Computed values

* chd adsorbed on Ru(0001) precovered with 3.1 Me-amd per nm², 1.59 nm² cell, Me-amd: N,N'-dimethylacetamidinate, chd: 1,3-cyclohexadiene: rev-vdW-DF2 (remark: this method missed its lab check on clean surfaces; the clean surface's cell may differ in width; it binds differently on the clean surface) ΔΔE_ads vs. clean surface (positive = weaker binding) 2.04 eV